We ran r2SCAN+rVV10 on a surface Ru atom (bonded to 9 Ru, and to 2 O of the adsorbate; 0.1 Å above the adsorbate-free surface's top heavy atom; one of 2 alike) beside intact adsorbed RuO4 on bare Ru(0001) (coverage 0.99 per nm²) (remark: partly dissociated, with a bond stretched by over 18%; at best metastable, as a reacted form is lower) and found that its smallest bond length d(Ru–Ru) is 2.60 angstrom, its d_max(Ru–Ru) is 2.89 angstrom, its shortest Ru(surface)–O(adsorbate) bond length is 2.03 angstrom and its largest Ru(surface)–O(adsorbate) bond distance is 2.06 angstrom.